{"compound": "trirutile Ta2CoO6", "system": "spins ferromagnetic", "method": "PBEsol0", "total magnetic moment per atom [μB per atom]": 0.33}
{"compound": "monoclinic SbGaNP", "space_group": "No. 6", "system": "-0.75% uniaxial strain along [001]", "method": "r2SCAN+D4", "calculated energy gap [eV]": 0.00}
{"compound": "MgLaYO4", "space_group": "I4mm", "method": "r²SCAN", "remark": "doubtful", "hole effective mass (harmonic mean over directions) [m_0]": 1.632}
{"compound": "trigonal Zn3Cd3S5Se", "space_group": "No. 156", "method": "MACE-MPA-0 (machine-learned potential)", "arithmetic mean of the Voigt and Reuss shear moduli [GPa]": 19.81, "polycrystalline Young's modulus (Hill) [GPa]": 53.09, "elastic constant C11 [GPa]": 87.26, "elastic constant C12 [GPa]": 38.94, "elastic constant C13 [GPa]": 35.44, "elastic constant C33 [GPa]": 105.6}